Calculated properties

Q: What does r²SCAN give for a (110) slab of chalcopyrite BeGeAs2 (15.3 Å film)?
A: The electron affinity (EA) is 4.72 eV.

Task: estimate the HSE12s+SOC result for a (100) slab of tetragonal ordered GaP0.8Sb0.2 (No. 82) (13.2 Å film).
Answer: electron affinity (EA) 3.40 eV